First-principles data

* Ca$_{3}$N$_{2}$ (C2/m, no. 12): r2SCAN meta-GGA electron effective mass 0.33 m_e
* MgCoMn$_{3}$O$_{8}$ (R-3m, no. 166): r2SCAN+U electron effective mass 1.70 m_e
* CsMgRuCl6 (P312): r2SCAN+rVV10 electron effective mass 30.00 m_e
* Al2GeTe4 (I-4): r2SCAN+rVV10 electron effective mass 0.68 m_e